Simulation summary

| Formula | System | Theory | Remark | Minimum energy thermochemically required for the reaction at 0 K [eV] |
|---|---|---|---|---|
| gas-phase dissociative electron attachment e⁻ + SiEtCl3 → SiEtCl2 + Cl⁻ | - | CCSD(T)//ωB97X-D3(BJ) | not checked against measurements | 1.28 |
| gas-phase ion-pair formation e⁻ + TiCp(OMe)2 → Ti(OMe)2⁺ + Cp⁻ + e⁻ | - | PBE0-D3(BJ)//ωB97X-D3(BJ) | not checked against measurements | 8.62 |
| formation of a rearranged Co(O)H⁺ ion via e⁻ + Co(O)H₂ → Co(O)H⁺ + H + 2e⁻ in the gas phase | - | CCSD(T)//ωB97X-D3(BJ) | not checked against measurements; some of this molecule's thresholds have a large triples correction; spin-contaminated; a species has a lower, rearranged form; the neutral has a lower form | 8.40 |
| gas-phase dissociative electron attachment e⁻ + SiMe(NC4H8) → Si(NC4H8)⁻ + CH3 | ligand: pyrrolidino | r2SCAN-D4//ωB97X-D3(BJ) | not checked against measurements; a ground state's spin is unsure | 2.50 |
| SiF₃⁻ + O dissociation channel of electron attachment to an isolated SiF₃O molecule | - | CCSD(T)//ωB97X-D3(BJ) | not checked against measurements | 2.56 |
| the gas-phase dissociative ionization e⁻ + HfCl2(OH)2 → HfCl2(OH)⁺ + OH + 2 e⁻ | - | r2SCAN-D4//ωB97X-D3(BJ) | not checked against measurements | 12.98 |
| reaction HfF₂Cl₂(g) + e⁻ → HfFCl₂(g) + F⁻(g) | - | CCSD(T)//ωB97X-D3(BJ) | not checked against measurements | 3.55 |
| dipolar dissociation (DD) channel e⁻ + TaF₅(C₂H₄) → F⁻ + [TaF₄(C₂H₄)]⁺ + e⁻ (gas phase) | - | ωB97M-V//ωB97X-D3(BJ) | not checked against measurements | 9.65 |